Simulation summary

## AgAu2Sc6Ga3O15 (#36)
r²SCAN results
ρ: 6.12 g/cc
energy above the convex hull of competing phases: 13 meV per atom
E_coh per atom: 5.86 eV/atom